LDA+SOC gives trigonal NaInI₄ (P3m1) a D(E) averaged from about 0.2 eV below to about 0.2 eV above EF of 0.554 states/eV per atom. MS2 predicts that Pt (Fm-3m) has a D(E) averaged from about 0.2 eV below to about 0.2 eV above EF of 1.700 states/eV per atom and an avg. Fermi velocity vF of 4.485 10⁵ m/s. DFT (PBE) gives B2 ScMg (Pm-3m) a D(E) averaged from about 0.2 eV below to about 0.2 eV above EF of 1.216 states/eV per atom and an avg. Fermi velocity vF of 3.241 10⁵ m/s. DFT (PBE) gives orthorhombic PbSiGe₂ (Pmm2) a D(E) averaged from about 0.2 eV below to about 0.2 eV above EF of 0.070 states/eV per atom. r2SCAN meta-GGA gives Nb₂AlC MAX phase (+2% (11-20) biaxial strain) a D(E) averaged from about 0.2 eV below to about 0.2 eV above EF of 0.385 states/eV per atom. DFT (PBE) predicts that tetragonal TaNbCo₆ (P4/mmm) (ε_[001] = +3%, uniaxial) has a D(E) averaged from about 0.2 eV below to about 0.2 eV above EF of 0.980 states/eV per atom. DFT (PBE) gives tetragonal Pb₂FeNbO₆ (P4/mmm) (constrained to the Ba₂FeNbO₆ lattice) a D(E) averaged from about 0.2 eV below to about 0.2 eV above EF of 0.209 states/eV per atom, a spin polarization P close to the Fermi level of -55.54 % and a maximum local spin moment of 3.752 Bohr magnetons. In the lab, unstrained PbFe0.5Nb0.5O3 (alloy, rhombohedral perovskite, R3) shows an ordered moment of 0.8 μB (polycrystal, for Fe, 77 K, neutron diffraction). revPBE gives NiAs-type NiBi a D(E) averaged from about 0.2 eV below to about 0.2 eV above EF of 0.691 states/eV per atom and an avg. Fermi velocity vF of 5.752 10⁵ m/s. DFT-LDA predicts that orthorhombic HfZr₂VN₄ (Pmm2) (constrained to the HfZr₂TiN₄ lattice) has a D(E) averaged from about 0.2 eV below to about 0.2 eV above EF of 0.479 states/eV per atom, a spin polarization P close to the Fermi level of 14.56 % and a maximum local spin moment of 0.524 Bohr magnetons. DFT (PBEsol) gives tetragonal TaNbSe₅ (I4mm) a D(E) averaged from about 0.2 eV below to about 0.2 eV above EF of 0.527 states/eV per atom. DFT (PBE) predicts that GdCuAl (P63mc) (on the lattice of GdCuSn) has a D(E) averaged from about 0.2 eV below to about 0.2 eV above EF of 0.940 states/eV per atom, a spin polarization P close to the Fermi level of 2.61 % and a maximum local spin moment of 6.851 Bohr magnetons. r2SCAN meta-GGA predicts that Ti6GaBSb (P-6) (at 16 GPa) has a D(E) averaged from about 0.2 eV below to about 0.2 eV above EF of 0.535 states/eV per atom. r2SCAN meta-GGA predicts that trigonal Zr₂TiN₃ (P-3m1) has a D(E) averaged from about 0.2 eV below to about 0.2 eV above EF of 0.332 states/eV per atom. PBE+D3(BJ) gives trigonal TaMoS₂Se₂ (P3m1) a D(E) averaged from about 0.2 eV below to about 0.2 eV above EF of 0.432 states/eV per atom. DFT (PBEsol) gives rhombohedral ZnGePAs (R3m) a D(E) averaged from about 0.2 eV below to about 0.2 eV above EF of 0.229 states/eV per atom and an avg. Fermi velocity vF of 4.426 10⁵ m/s. DFT-LDA predicts that orthorhombic CrPbO₄ (Cmmm) (-0.5% (001) biaxial strain) has a D(E) averaged from about 0.2 eV below to about 0.2 eV above EF of 0.430 states/eV per atom, a spin polarization P close to the Fermi level of 93.59 % and a maximum local spin moment of 1.857 Bohr magnetons.